* InScAl2N4 (I-4): GGA-PBEsol static dielectric constant 11
* ordered Mg0.5Cd0.5Te (P-4m2, no. 115): GGA-PBEsol static dielectric constant 10
* Mg3 Pb1 Se4 (P-43m, no. 215): GGA-PBEsol static dielectric constant 9
* antifluorite rubidium sulfide, at 2 GPa: LDA static dielectric constant 5
* ordered Cs0.75Rb0.25F (Pm-3m, no. 221): GGA-PBEsol static dielectric constant 11
* Ga2AlP2N (I-4m2): GGA-PBEsol (remark: doubtful) static dielectric constant 15
* ordered Sc0.25In0.5Al0.25N (Cmmm, no. 65): GGA-PBEsol (remark: doubtful) static dielectric constant 83
* Cd1 Pb1 Se2 (R-3m, no. 166): GGA-PBEsol (remark: doubtful) static dielectric constant 65